Computed values

## Al2PAs (Cm)
PET-OMAD-S (machine-learned potential) results
bulk modulus K: 76 GPa

## cubic SrBr₂ (Fm-3m), using the SrCl₂ cell parameters
MACE-MPA-0 (machine-learned potential) results
bulk modulus K: 67 GPa

## La2PbZrO6 (R-3)
GGA-PBEsol results
bulk modulus K: 95 GPa

## tetragonal Au₅Ag₃ (I4/mmm)
EAM (force field) results
bulk modulus K: 148 GPa

## hexagonal GaLuGe (P-6m2)
MACE-MPA-0 (machine-learned potential) results
bulk modulus K: 75 GPa

## monoclinic SnRuSr₂O₆ (C2/m)
MACE-MPA-0 (machine-learned potential) results
bulk modulus K: 141 GPa

## Li3TiAl2O6 (C2/m)
PET-OMat-S (machine-learned potential) results
bulk modulus K: 133 GPa

## Mg3ZnO4 (Cmmm)
GGA-PBEsol results
bulk modulus K: 167 GPa